First-principles data

formula	case	theory	shortest P-Ge bond length between adsorbate and surface [Å]	largest change in d(P–H) from the free to the adsorbed molecule [Å]
clean p(2×2) Ge(100) with tilted (buckled) surface dimers and adsorbed PH3	adsorbed without dissociation, 0.78/nm²	r²SCAN+rVV10	2.39	-0.010